4H-SiC, Ni replacing Si, 4H polytype, charge +1, spin 1/2, on the hexagonal site of Si, about Cs symmetry, nucleus: Ni with 4 C at 1.92 to 1.94 Å, part of the defect and with the most spin; PBEsol on HSE06 geometries (remark: transition-metal guests' couplings missed their lab check; much of the isotropic part may be the PAW potential's error; the orbital term is left out, and may be large); Fermi contact term for ⁶¹Ni 19.2 MHz